Simulation summary

Calculations on Mg$_3$Rh$_3$Ga (I4mm) with DFT-r2SCAN yield a magnetic moment of 0.0 μ_B/atom.

With DFT-HSE06, we obtain for TmBi$_2$O$_4$Br (P4/mmm) (remark: 4f levels left out) a calculated direct gap E$_g$^dir of 2.86 eV.

With DFT-r2SCAN, we obtain for the (1 0 0) face of Ti$_6$HgBi (Pm$\bar{3}$) a surface energy per unit area of 1.6 J/m².

Calculations on the (0 0 1) face of VCr$_2$B$_4$ (Immm) (NM calculation) with DFT-r2SCAN yield a surface energy per unit area of 3.4 J/m².

Calculations on LaPd2Sb2 (P4/nmm) with r²SCAN+rVV10 yield a ρ of 8.72 g/cc, a decomposition energy (negative if stable) of -16 meV atom⁻¹, an E$_{coh}$ of 4.70 eV/atom and a DOS at E$_F$ of 0.34 per eV per atom.

Calculations on Bi2OS2 (P4/nmm) with r²SCAN+D4 yield a ρ of 7.60 g/cc and a decomposition energy (negative if stable) of -7 meV atom⁻¹.

Calculations on CuZn$_2$GaTe$_4$ (I$\bar{4}$2m) with HSE06+D3 yield a calculated E$_{gap}$ of 1.9 eV.

With r²SCAN+rVV10, we obtain for MgZn3Se4 (I-42m) a bulk modulus B$_0$ of 63 GPa.

With r²SCAN+rVV10, we obtain for the (0 3 2) face of lithium zinc orthogermanate (Pc) (remark: may be polar) a surface energy per unit area of 1.1 J/m².

With DFT-r2SCAN, we obtain for Zr2TaC2 (Fddd) a ρ of 8.81 g/cc, an E$_{coh}$ of 7.74 eV/atom and a DOS at E$_F$ of 0.367 per eV per atom.

With r²SCAN+rVV10, we obtain for Pb$_2$GeTe$_3$ (P3m1) a formation enthalpy of -0.3 eV/atom.

With DFT-HSE06, we obtain for Cu$_2$InGaSe$_4$ (I$\bar{4}$2m) a calculated E$_{gap}$ of 0.8 eV.

With DFT-r2SCAN, we obtain for strontium diiodide (Pbca) a magnetic moment of 0.0 μ_B/atom.

Calculations on the (10-11) surface of SrRh6Si3As (P-6m2) with RPA, on RPBE's structures yield an adsorption energy of CO in the random phase approximation of -1.88 eV.

With DFT-r2SCAN, we obtain for YCu$_4$Au$_8$ (I4/mmm) a ρ of 14.73 g/cc, a decomposition energy (negative if stable) of -5 meV atom⁻¹, an E$_{coh}$ of 3.88 eV/atom and a DOS at E$_F$ of 0.29 per eV per atom.

Calculations on a neutral In monovacancy (V$_{In}$) in La$_2$TlIn (P4/mmm) (In-rich growth conditions) with DFT-r2SCAN yield a formation energy of 1.8 eV.